Computed values

Within PET-OMat-S (machine-learned potential), Al2 Ga3 In1 P6 (P-4m2) (-2% biaxial strain in the (110) plane) is found to have a volume of 21.3 Å³ per atom.

Bi1 Na1 O6 Ti2 (R3) (-0.8% uniaxial strain along [0001]) was studied in r2SCAN, where its volume equals 11.7 Å³ per atom.

Within PBEsol, Li1 O6 Te2 (Fd-3m) is found to have a volume of 15.3 Å³ per atom.

Within PBEsol, ordered AlP0.5As0.5 (R3m) (-1.5% biaxial strain in the (0001) plane) is found to have a volume of 21.2 Å³ per atom.